Compound; Case; Method; Remark; Result
amorphous In-Ga-Zn oxide (In:Ga:Zn = 2:3:1); "O atom (bonded to 1 In, 2 Ga and 1 Zn; 2.86 Å from the defect) at interstitial H (charge -1; as a hydroxyl; nearest metals Ga at 2.3 Å, In at 2.8 Å, In at 2.8 Å, In at 2.9 Å and Ga at 2.9 Å)"; HSE06 on r²SCAN geometries; "such values missed their lab check; a learned potential made the glass; metals trap two of the electrons, and in HSE06 such forms are almost never as stable as charge +1; includes a lasting rearrangement of the glass"; C_Q(¹⁷O) 2.94 MHz
amorphous oxide of In and Zn in the atomic ratio 1:5; "O atom (bonded to 4 Zn; 3.16 Å from the defect) at an O vacancy holding one H (charge +1; as H on metal; the missing O was bonded to 4 Zn; nearest metals Zn at 1.9 Å, Zn at 2.0 Å, Zn at 2.1 Å, Zn at 2.1 Å and Zn at 3.5 Å)"; r²SCAN; "such values missed their lab check; a learned potential made the glass"; "C_Q(¹⁷O) -2.09 MHz; EFG asymmetry parameter η 0.33"
amorphous oxide of In and Zn in the atomic ratio 1:1; "O atom (bonded to 3 In and 1 Zn; 3.48 Å from the defect) at interstitial H (charge -1; as a hydroxyl; nearest metals In at 2.5 Å, In at 2.5 Å, In at 2.7 Å, Zn at 2.8 Å and In at 2.9 Å)"; HSE06 on r²SCAN geometries; "such values missed their lab check; a learned potential made the glass; it may ionize in a larger cell; metals trap two of the electrons, and in HSE06 such forms are almost never as stable as charge +1"; C_Q(¹⁷O) -1.90 MHz
amorphous indium gallium zinc oxide with an atomic ratio of In:Ga:Zn = 1:4:1; "O atom (bonded to 1 In, 2 Ga and 1 Zn; to 1 In and 2 Ga without the defect; 3.41 Å from the defect) at an O vacancy (charge 0; the missing O was bonded to 1 Ga and 2 Zn; nearest metals Zn at 1.5 Å, Ga at 1.7 Å, Zn at 1.9 Å, Ga at 3.2 Å and In at 3.6 Å)"; LAK on r²SCAN geometries; "such values missed their lab check; a learned potential made the glass; includes a lasting rearrangement of the glass"; C_Q(¹⁷O) 3.79 MHz
amorphous Ga-Zn oxide (Ga:Zn = 5:1); "O atom (bonded to 2 Ga and 1 Zn; 2.42 Å from the defect) at an O vacancy with one H 2.4 Å away (charge -1; as H on metal; the missing O was bonded to 2 Ga and 1 Zn; the metals nearest to the vacant site are Ga at 1.5 Å, Zn at 1.7 Å, Ga at 2.1 Å, Ga at 2.6 Å and Ga at 2.9 Å)"; r²SCAN; "such values missed their lab check; a learned potential made the glass; metals trap two of the electrons"; "C_Q(¹⁷O) 5.36 MHz; EFG asymmetry parameter η 0.35"
amorphous Ga-Zn oxide (Ga:Zn = 1:5); "O atom (bonded to 4 Zn; 3.06 Å from the defect) at an O vacancy (charge +2; the missing O was bonded to 2 Ga and 1 Zn; nearest metals Zn at 2.3 Å, Ga at 2.9 Å, Ga at 2.9 Å, Zn at 3.0 Å and Zn at 3.2 Å)"; LAK on r²SCAN geometries; "such values missed their lab check; a learned potential made the glass; includes a lasting rearrangement of the glass"; C_Q(¹⁷O) 2.44 MHz
amorphous oxide of In and Ga in the atomic ratio 2:1; "O atom (bonded to 3 In; 3.23 Å from the defect) at an O vacancy with one H 2.6 Å away (charge -1; as H on metal; the missing O was bonded to 3 In and 1 Ga; the metals nearest to the vacant site are In at 1.7 Å, Ga at 2.2 Å, In at 2.2 Å, Ga at 2.5 Å and Ga at 3.5 Å)"; r²SCAN; "such values missed their lab check; a learned potential made the glass; metals trap two of the electrons, and in HSE06 such forms are almost never as stable as charge +1"; "C_Q(¹⁷O) 5.00 MHz; EFG asymmetry parameter η 0.38"
amorphous In-Ga-Zn oxide (In:Ga:Zn = 1:3:6); "O atom (bonded to 1 Ga and 2 Zn; 3.74 Å from the defect) at interstitial H (charge +1; as a hydroxyl; nearest metals Zn at 2.4 Å, Zn at 2.4 Å, Zn at 2.6 Å, Ga at 2.8 Å and Zn at 2.8 Å)"; LAK on r²SCAN geometries; "such values missed their lab check; a learned potential made the glass; includes a lasting rearrangement of the glass; the sign means little, as η is near 1"; C_Q(¹⁷O) -3.67 MHz
amorphous oxide of Ga and Zn in the atomic ratio 1:2; "O atom (of a hydroxyl; neighbours Zn at 1.97 Å (which has 4 O), Zn at 2.07 Å (4 O), Zn at 2.08 Å (4 O); H at 0.973 Å; 0.97 Å from the defect) at interstitial H (charge +1; as a hydroxyl; nearest metals Zn at 2.5 Å, Zn at 2.5 Å, Zn at 2.5 Å, Zn at 2.8 Å and Zn at 2.8 Å)"; HSE06 on r²SCAN geometries; "such values missed their lab check; a learned potential made the glass"; "C_Q(¹⁷O) -5.75 MHz; EFG asymmetry parameter η 0.31"
amorphous oxide of In and Ga in the atomic ratio 1:2; "O atom (bonded to 1 In and 2 Ga; 3.37 Å from the defect) at interstitial H (charge -1; as a hydroxyl; nearest metals Ga at 2.5 Å, In at 2.6 Å, Ga at 2.8 Å, In at 2.9 Å and Ga at 2.9 Å)"; LAK on r²SCAN geometries; "such values missed their lab check; a learned potential made the glass; metals trap two of the electrons, and in HSE06 such forms are almost never as stable as charge +1; includes a lasting rearrangement of the glass"; C_Q(¹⁷O) 5.41 MHz
amorphous oxide of In and Ga in the atomic ratio 1:5; "O atom (bonded to 4 Ga; 3.86 Å from the defect) at interstitial H (charge -1; as a hydroxyl; nearest metals Ga at 2.2 Å, In at 2.6 Å, Ga at 2.8 Å, Ga at 2.8 Å and Ga at 3.1 Å)"; r²SCAN; "such values missed their lab check; a learned potential made the glass; metals trap two of the electrons, and in HSE06 such forms are almost never as stable as charge +1; includes a lasting rearrangement of the glass"; "C_Q(¹⁷O) -2.43 MHz; EFG asymmetry parameter η 0.81"
amorphous indium gallium zinc oxide with an atomic ratio of In:Ga:Zn = 1:2:1; "O atom (bonded to 3 Ga; 2.85 Å from the defect) at interstitial H (charge +1; as a hydroxyl; nearest metals Ga at 2.3 Å, Ga at 2.4 Å, In at 2.8 Å, Ga at 2.9 Å and In at 3.0 Å)"; LAK on r²SCAN geometries; "such values missed their lab check; a learned potential made the glass; includes a lasting rearrangement of the glass; the sign means little, as η is near 1"; C_Q(¹⁷O) 5.18 MHz
amorphous indium gallium zinc oxide with an atomic ratio of In:Ga:Zn = 1:1:2; "O atom (bonded to 1 In, 1 Ga and 2 Zn; 3.26 Å from the defect) at interstitial H (charge +1; as a hydroxyl; nearest metals Zn at 2.4 Å, Zn at 2.6 Å, Zn at 2.8 Å, Ga at 2.9 Å and In at 3.0 Å)"; r²SCAN; "such values missed their lab check; a learned potential made the glass; includes a lasting rearrangement of the glass"; "C_Q(¹⁷O) 3.05 MHz; EFG asymmetry parameter η 0.75"
amorphous In-Ga-Zn oxide (In:Ga:Zn = 2:1:1); O atom (bonded to 1 In, 1 Ga and 1 Zn at 1.88 to 2.19 Å), defect-free, quenched sample 8; r²SCAN with semicore states; "such values missed their lab check; a learned potential made the glass"; C_Q(¹⁷O) 4.05 MHz
low-density amorphous InGaZnO4 (5.53 g/cm³); "O atom (bonded to 2 In, 1 Ga and 1 Zn; 2.89 Å from the defect) at interstitial H (charge +1; as a hydroxyl; nearest metals In at 2.5 Å, In at 2.6 Å, Ga at 2.9 Å, In at 3.2 Å and In at 3.5 Å)"; r²SCAN; "such values missed their lab check; a learned potential made the glass"; "C_Q(¹⁷O) 0.92 MHz; EFG asymmetry parameter η 0.60"
amorphous indium gallium zinc oxide with an atomic ratio of In:Ga:Zn = 3:2:1; "O atom (neighbours Ga at 1.84 Å (which has 5 O), Ga at 1.87 Å (5 O), Zn at 1.94 Å (5 O); 2.4 Å from the defect) at interstitial H (charge -1; as H on metal; nearest metals In at 1.8 Å, Ga at 2.5 Å, Zn at 2.7 Å, In at 3.0 Å and Ga at 3.1 Å)"; LAK on r²SCAN geometries; "such values missed their lab check; a learned potential made the glass; usually not the lowest form at this charge"; "C_Q(¹⁷O) 5.06 MHz; EFG asymmetry parameter η 0.44"
amorphous oxide of Ga and Zn in the atomic ratio 2:1; "O atom (bonded to 3 Ga; 2.71 Å from the defect) at an O vacancy with one H 2.2 Å away (charge -1; as H on metal; the missing O was bonded to 2 Ga and 1 Zn; the metals nearest to the vacant site are Ga at 1.2 Å, Zn at 1.9 Å, Ga at 2.4 Å, Ga at 2.7 Å and Zn at 3.1 Å)"; LAK on r²SCAN geometries; "such values missed their lab check; a learned potential made the glass; metals trap two of the electrons"; C_Q(¹⁷O) 6.14 MHz
amorphous In-Ga oxide (In:Ga = 1:1); "O atom (bonded to 3 In; 2.53 Å from the defect) at an O vacancy holding two H (charge 0; as two H on metals; the missing O was bonded to 3 Ga; nearest metals Ga at 1.6 Å, Ga at 2.1 Å, Ga at 2.4 Å, In at 3.3 Å and Ga at 3.4 Å)"; r²SCAN; "such values missed their lab check; a learned potential made the glass; includes a lasting rearrangement of the glass"; "C_Q(¹⁷O) 5.16 MHz; EFG asymmetry parameter η 0.25"
amorphous oxide of In and Zn in the atomic ratio 2:1; O atom (bonded to 2 In and 2 Zn at 2.02 to 2.19 Å), no defects, quench #6; LAK on r²SCAN geometries; "such values missed their lab check; a learned potential made the glass"; C_Q(¹⁷O) -1.46 MHz
amorphous indium gallium zinc oxide with an atomic ratio of In:Ga:Zn = 5:1:6; "O atom (bonded to 1 In and 3 Zn; 3.40 Å from the defect) at an O vacancy holding two H (charge +2; as one H on metal and a hydroxyl; the missing O was bonded to 1 In and 2 Zn; nearest metals Zn at 1.9 Å, Zn at 2.0 Å, In at 2.2 Å, Zn at 2.7 Å and Zn at 3.1 Å)"; HSE06 on r²SCAN geometries; "such values missed their lab check; a learned potential made the glass"; C_Q(¹⁷O) 2.20 MHz
amorphous oxide of In and Zn in the atomic ratio 1:2; "O atom (bonded to 4 Zn; 3.43 Å from the defect) at an O vacancy (charge +2; the missing O was bonded to 1 In and 3 Zn; nearest metals Zn at 1.9 Å, Zn at 2.3 Å, In at 2.3 Å, Zn at 2.6 Å and Zn at 2.9 Å)"; r²SCAN; "such values missed their lab check; a learned potential made the glass"; "C_Q(¹⁷O) -2.34 MHz; EFG asymmetry parameter η 0.88"
amorphous oxide of In and Zn in the atomic ratio 5:1; O atom (bonded to 3 In and 1 Zn at 2.01 to 2.24 Å), no defects, quench #5; LAK on r²SCAN geometries; "such values missed their lab check; a learned potential made the glass"; C_Q(¹⁷O) 2.86 MHz
amorphous Ga2O3; "O atom (bonded to 3 Ga; 2.96 Å from the defect) at an O vacancy holding two H (charge +2; as one H on metal and a hydroxyl; the missing O was bonded to 3 Ga; nearest metals Ga at 1.8 Å, Ga at 1.8 Å, Ga at 2.3 Å, Ga at 2.9 Å and Ga at 3.3 Å)"; LAK on r²SCAN geometries; "such values missed their lab check; a learned potential made the glass"; C_Q(¹⁷O) 6.07 MHz
amorphous oxide of In and Zn in the atomic ratio 1:3; "O atom (bonded to 4 Zn; 3.89 Å from the defect) at an O vacancy (charge +2; the missing O was bonded to 4 Zn; nearest metals Zn at 1.5 Å, Zn at 1.9 Å, Zn at 2.8 Å, Zn at 2.9 Å and Zn at 3.0 Å)"; LAK on r²SCAN geometries; "such values missed their lab check; a learned potential made the glass; includes a lasting rearrangement of the glass"; C_Q(¹⁷O) 1.28 MHz